Simulation summary

Calculations on N on O's site next to Ti on Hf's site in monoclinic HfO2 (space group P21/c) (charge +2, spin 1/2, on the O site with 3 Hf at a mean 2.08 Å, about C1 symmetry, nucleus: Hf with 7 O at 2.06 to 2.26 Å, 3.1 Å from the atom with the most spin) with r2SCAN on HSE06 geometries (remark: hardly checked against measurements for such a metal; the isotropic part lacks core polarization) yield an isotropic hyperfine coupling constant of ¹⁷⁷Hf of 19.9 MHz and a ¹⁷⁷Hf anisotropic hyperfine parameter b (A∥ = a + 2b) of 1.64 MHz.